First-principles data

compound & symmetry & theory & volume [Å³/atom] \\
\hline
Mg$_2$N & R$\bar{3}$m & rVV10 & 15.6 \\